Calculated properties

SCAN+rVV10 predicts that B2Al5As4Bi3 [R3m] (at 4 GPa) has a near-Fermi-level density of states (DOS, window half-width ≈ 0.4 eV) of 0.133 states/eV per atom.